a-InGaZnO₄ at a low density of 5.24 g/cm³, O atom (bonded to 1 Ga and 2 Zn; 3.89 Å from the defect) at an O vacancy (charge 0; the missing O was bonded to 1 In and 3 Zn; nearest metals Zn at 1.8 Å, In at 1.9 Å, Zn at 2.3 Å and Zn at 2.7 Å) / LAK on r²SCAN geometries (remark: such values missed their lab check; a learned potential made the glass) / quadrupole coupling C_Q of ¹⁷O 3.95 MHz